Computed values

Within r2SCAN+rVV10, Mg2CdGeS4 [#8] (+2% biaxial strain in the (001) plane) is found to have a distance from germanium to the furthest atom in its first coordination sphere of 2.966 Å and an εzz (z normal to the (001) plane) of -1.112 %.

ZrTa3Pt2Ge4 [#8] (-1% uniaxial strain along [001]) was studied in r²SCAN, where its distance from germanium to the furthest atom in its first coordination sphere equals 2.919 Å and its mean transverse strain ε_trans equals 0.360 %.